Simulation summary

Formula; Space group; Case; Method; Remark; Result
Cs2NaScH6; -; (110)-oriented film, about 9 Å thick, with I for the outermost H; PBEsol; -; "thickness between the outermost atoms 11.15 Å; separation between a replacement atom and the closest atom in the rest of the thin film 2.807 Å"
Hf2Ru; P4/mmm; (110) surface, 9.1 Å film; PBEsol; -; surface formation energy 2.06 J m-2
tetragonal Ca5Mg4Al; P4/mmm, no. 123; -; OFR2; -; near-Fermi-level density of states (DOS, window half-width ≈ 0.4 eV) 0.735 states/eV per atom
tetragonal La2Y2Ge2O; I4/mmm, no. 139; (100)-oriented surface, 4.5 Å film; r2SCAN+D3(BJ)-ATM; -; work function 2.97 eV
L12 FePd3; -; aluminum replacing iron, 1 in 8; MS-PBEl; doubtful: it includes the strain energy of another functional's geometry; energy of substitution -2.01 eV
orthorhombic WCo5Pt6; Cmmm, no. 65; (010)-oriented surface, 17.0 Å film; HSE06; -; calculated E_gap 0.00 eV
trigonal In3AlAsSb3; P3m1, no. 156; sulfur replacing arsenic, 1 in 4; MACE-MPA-0 (machine-learned potential); -; energy of substitution -0.25 eV
trigonal SnGe14C; P3m1, no. 156; neutral vacancy on the tin sublattice, 64-atom cell, from the pure elements; HSE06; doubtful: it includes the strain energy of another functional's geometry; E_f 1.89 eV
orthorhombic Na2PtS2; Immm, no. 71; (010)-oriented surface, 16.5 Å film; HISS+SOC; -; calculated lowest direct bandgap 2.057 eV
tetragonal Zr4CoIrPt2Cu4Al4; I-42m, no. 121; -; vdW-DF-C09; doubtful: it includes the strain energy of another functional's geometry; formation energy referenced to the P-4m2 phases of Zr2IrPtCu2Al2 and Zr2CoPtCu2Al2 -3.754 meV/atom
cubic Cs2PoI6; Fm-3m, no. 225; (111)-oriented surface, 6.8 Å film; r2SCAN; -; E_vac − E_VBM 6.16 eV
orthorhombic InPd4Sb3; Imm2, no. 44; (100)-oriented surface, 8.1 Å film; r2SCAN; -; surface formation energy 0.92 J m-2
orthorhombic Na2NiVF7; Imma, no. 74; neutral vacancy on the vanadium sublattice, 44-atom cell; r2SCAN; "not the ground state; doubtful: two programs disagree under PBEsol"; net spin magnetic moment per cell 11 μ_B
trigonal InGa7Te4S4; P3m1, no. 156; bromine replacing tellurium (site 2 of 4), 1 in 12; GAM; -; calculated electronic gap between occupied and empty levels 0.000 eV
orthorhombic HfSi2C3; Imm2, no. 44; (100)-oriented surface, 9.6 Å film; HLE16; -; conduction band minimum below the vacuum level 3.96 eV
orthorhombic InSbTe3; Pnma, no. 62; two-dimensional structure, 2 layers; LDA; -; E_vac − E_VBM 5.13 eV